First-principles data

| compound | space group | case | method | remark | defect formation energy [eV] |
|---|---|---|---|---|---|
| GaNiFeNb | I4̄m2 | neutral Fe-on-Nb antisite (Fe_Nb), pure-element reservoirs, 32-atom supercell | mBEEF | doubtful: it includes the strain energy of another functional's geometry | 0.31 |
| ordered Hg₀.₆Zn₀.₄Se₀.₄Te₀.₆ | Cm | neutral Te-site vacancy (V_Te) (site 3 of 3), pure-element reservoirs, 30-atom supercell | r2SCAN+rVV10+SOC | doubtful: it includes the strain energy of another functional's geometry | 1.70 |
| SnAlGa₆ | P4/mmm | neutral Ga-on-Sn antisite (Ga_Sn), pure-element reservoirs, 32-atom supercell | PET-MAD-S 1.6 (machine-learned potential) | doubtful: it relaxed to a cell whose proportions differ from the given one's by over 8% | -0.28 |
| In₇Au₂Ba₃ | C2/m | neutral Ba-site vacancy (V_Ba) (20-fold site), pure-element reservoirs, 36-atom supercell | HSE06 hybrid DFT | doubtful: it includes the strain energy of another functional's geometry | 3.20 |
| Al₇Ag₂CaSr₂ | C2/m | neutral Sr self-interstitial (Srᵢ), pure-element reservoirs, 36-atom supercell | DFT (PBEsol) | - | 2.56 |
| PbLi₂GeSe₄ | I4̄2m | neutral Ge-on-Li antisite (Ge_Li), pure-element reservoirs, 32-atom supercell | r2SCAN meta-GGA | doubtful: it includes the strain energy of another functional's geometry | 3.74 |
| Pt₁₄FeTa | P4/mmm | neutral C in an interstitial position (Cᵢ), pure-element reservoirs, 32-atom supercell | DFT (PBEsol) | doubtful | 1.70 |
| Sr2CaPd3Sb4 | P-4m2 | neutral Sb vacancy (site 2 of 3), 30-atom cell, from the pure elements | r2SCAN meta-GGA | - | 0.86 |
| La2Pt3NiIn2 | P3m1 | neutral In-on-Ni antisite, 32-atom cell, from the pure elements | HSE06 hybrid DFT | doubtful: it includes the strain energy of another functional's geometry | -0.09 |
| Mo8Ru | I4/mmm | neutral Mo vacancy (next to 8 Mo), 27-atom cell, Ru-rich | HSE06 hybrid DFT | doubtful: it includes the strain energy of another functional's geometry | 3.08 |
| Al₆Ag₆La | C2/m | neutral Al-on-Ag antisite (Al_Ag) (site 1 of 3), pure-element reservoirs, 26-atom supercell | PET-OMat-S (machine-learned potential) | - | 0.06 |
| InZn₃Pd₄Sr₂ | P4̄m2 | neutral Zn-site vacancy (V_Zn) (5-fold site), pure-element reservoirs, 30-atom supercell | PET-MAD-S 1.6 (machine-learned potential) | - | 1.30 |
| ordered Zr₀.₂₅Ti₀.₇₅Sb₀.₅P₀.₅ | P3m1 | neutral Zr-on-Sb antisite (Zr_Sb) (next to 3 Ti and 3 Zr), pure-element reservoirs, 32-atom supercell | MS-PBEl | doubtful: it includes the strain energy of another functional's geometry | 3.60 |
| Si3Ge2Sn | Pm | neutral Ge vacancy (next to 1 Si and 3 Sn), 24-atom cell, from the pure elements | r2SCAN meta-GGA | - | 1.56 |
| Mo₂CaO₄ | Cmcm | neutral Mo-site vacancy (V_Mo), pure-element reservoirs, 42-atom supercell | AM05 | doubtful: it includes the strain energy of another functional's geometry | -1.23 |
| Rh₈ZrSb₂ | Immm | neutral Sb-site vacancy (V_Sb), pure-element reservoirs, 33-atom supercell | DFT (PBEsol) | - | 4.17 |
| Al₆CuTi | Cmmm | neutral C in an interstitial position (Cᵢ), pure-element reservoirs, 32-atom supercell | DFT (PBEsol) | - | 1.82 |
| Fe6BGe2 | P-62m | neutral Fe-on-Ge antisite, 27-atom cell, from the pure elements | DFT (PBEsol) | - | 1.35 |
| Ru₃TaB | Pm3̄m | neutral Ru-on-B antisite (Ru_B), pure-element reservoirs, 40-atom supercell | r2SCAN+SOC | doubtful: it includes the strain energy of another functional's geometry | 7.07 |
| Ga₂Te₅ | C2/m | neutral Ga-site vacancy (V_Ga), in the tellurium-rich limit, using a cell of 35 atoms | rVV10 | - | 1.46 |
| CsMg2Cd2As3 | P4mm | neutral As vacancy (next to 4 Mg), 32-atom cell, from the pure elements | HSE06 hybrid DFT | doubtful: it includes the strain energy of another functional's geometry | 3.54 |
| Pd₈YCaB₂ | P3̄1m | neutral Y-on-Pd antisite (Y_Pd) (13-fold site), pure-element reservoirs, 36-atom supercell | HSE06 hybrid DFT | doubtful: it includes the strain energy of another functional's geometry | 1.03 |
| Zr₃Y₅N₈ | R3̄m | neutral Zr-site vacancy (V_Zr), pure-element reservoirs, 32-atom supercell | r2SCAN meta-GGA | - | 5.26 |
| Sc3TaNb2C6 | C2/m | neutral C vacancy (site 2 of 2), 36-atom cell, from the pure elements | DFT-LDA | doubtful: it includes the strain energy of another functional's geometry | 0.83 |